Computed values

* cubic ordered NiSi0.5Ge0.5 (#225), at 4 GPa: SCAN average DOS within approximately ±0.2 eV of the Fermi level 0.326 states/eV per atom, average electron speed at the Fermi level 6.831 10⁵ m/s
* cubic ZrCo5 (#216): AM05+SOC average DOS within approximately ±0.2 eV of the Fermi level 1.349 states/eV per atom, largest local spin magnetic moment μ_spin 1.685 μ_B, magnitude of the largest atomic orbital magnetic moment 0.100 μ_B
* tetragonal Ba2Mo2PO5 (#123): DFT-LDA average DOS within approximately ±0.2 eV of the Fermi level 0.261 states/eV per atom
* monoclinic Mo2ReS3Se3 (#8): SOGGA average DOS within approximately ±0.2 eV of the Fermi level 0.444 states/eV per atom
* monoclinic Cu3AsSe4 (#6), on the lattice of Cu3AsS4: DFT-LDA average DOS within approximately ±0.2 eV of the Fermi level 0.549 states/eV per atom
* monoclinic Ni2Se3 (#11): DFT-LDA average DOS within approximately ±0.2 eV of the Fermi level 0.711 states/eV per atom
* orthorhombic PdPtSi2 (#26): DFT (PBEsol) average DOS within approximately ±0.2 eV of the Fermi level 0.241 states/eV per atom, GH 73.94 GPa, modulus of elasticity (Hill average) 195.4 GPa, Poisson's ratio (Voigt–Reuss–Hill average) 0.322, vL (polycrystal) 5.279 km/s, vt (polycrystal) 2.707 km/s
* cubic DyAgCu4 (#216): PBEsol+SOC average DOS within approximately ±0.2 eV of the Fermi level 1.466 states/eV per atom, largest local spin magnetic moment μ_spin 4.607 μ_B, magnitude of the largest atomic orbital magnetic moment 2.749 μ_B
* Ni2AuZn (P4/mmm): DFT (PBEsol) average DOS within approximately ±0.2 eV of the Fermi level 0.964 states/eV per atom, average electron speed at the Fermi level 2.687 10⁵ m/s, near-EF spin polarization -41.29 %, largest local spin magnetic moment μ_spin 0.240 μ_B
* tetragonal La2Cu4GeSb3 (#115): revTPSS (remark: doubtful) average DOS within approximately ±0.2 eV of the Fermi level 0.241 states/eV per atom
* Ti5Cu4Al (P4/mmm), on the lattice of Ti5Ru4Al: r2SCAN+rVV10 average DOS within approximately ±0.2 eV of the Fermi level 0.644 states/eV per atom, near-EF spin polarization -7.04 %, largest local spin magnetic moment μ_spin 0.665 μ_B
* Sc4Ir3 (R-3m), +1% uniaxial strain along [11-20], other dimensions held: DFT (r2SCAN) average DOS within approximately ±0.2 eV of the Fermi level 0.590 states/eV per atom, E_strain 1.242 meV/atom, uniaxial stress (+ tensile, − compressive) 2.050 GPa
* hexagonal Sn2GePb (#187), +0.8% biaxial strain in the (10-10) plane: DFT (r2SCAN) average DOS within approximately ±0.2 eV of the Fermi level 0.143 states/eV per atom, E_strain 0.889 meV/atom, ⟨σ∥⟩ (tension positive) 0.614 GPa
* monoclinic AuGe4GaSb4 (#3), at 3 GPa: HSE03 average DOS within approximately ±0.2 eV of the Fermi level 0.371 states/eV per atom
* tetragonal Tl2PBi (#122): WC average DOS within approximately ±0.2 eV of the Fermi level 0.154 states/eV per atom
* tetragonal Hf4TaC5 (#87): AM05 average DOS within approximately ±0.2 eV of the Fermi level 0.185 states/eV per atom
* tetragonal In2B2PSb3 (#115): DFT (r2SCAN) average DOS within approximately ±0.2 eV of the Fermi level 0.042 states/eV per atom, GH 39.96 GPa, modulus of elasticity (Hill average) 101.1 GPa, elastic stiffness constant C11 128.7 GPa, elastic stiffness constant C12 33.35 GPa, elastic stiffness constant C13 49.02 GPa
* cubic Co7Al (#225), +2.25% biaxial strain in the (001) plane, other dimensions held: DFT (PBEsol) average DOS within approximately ±0.2 eV of the Fermi level 1.365 states/eV per atom, near-EF spin polarization -68.23 %, largest local spin magnetic moment μ_spin 1.569 μ_B, E_MCA (positive: easy axis, negative: easy plane) 0.003 meV/atom, MCA energy density (+ easy axis, − easy plane) 0.039 MJ/m³, mL (most magnetic element) 0.075 μ_B
* trigonal Hf3C2 (#164): WC average DOS within approximately ±0.2 eV of the Fermi level 0.498 states/eV per atom
* V5Ir (Cmmm), at 8 GPa: DFT (r2SCAN) average DOS within approximately ±0.2 eV of the Fermi level 0.706 states/eV per atom
* tetragonal Hf3TaCu4 (#123): TM average DOS within approximately ±0.2 eV of the Fermi level 1.187 states/eV per atom
* ZrRuCoAl (F-43m): DFT-LDA average DOS within approximately ±0.2 eV of the Fermi level 0.175 states/eV per atom, average electron speed at the Fermi level 3.612 10⁵ m/s
* trigonal Re3S5Se (#156): rev-vdW-DF2 (remark: doubtful: it relaxed to a cell whose proportions differ from the given one's by over 8%) average DOS within approximately ±0.2 eV of the Fermi level 0.926 states/eV per atom
* orthorhombic Ta3Pd (#65), at 8 GPa: DFT (r2SCAN) average DOS within approximately ±0.2 eV of the Fermi level 0.882 states/eV per atom, average electron speed at the Fermi level 4.309 10⁵ m/s